Crystal & Symmetry & Case & Theory & Remark & Result \\
\hline
BaSrTiO4 & I4mm & - & r²SCAN & doubtful & electron effective mass 0.67 m_e \\
Sc3GaN4 & I4/mmm, #139 & (100) face, 11.2 Å thick film & LDA & - & IP 4.28 eV \\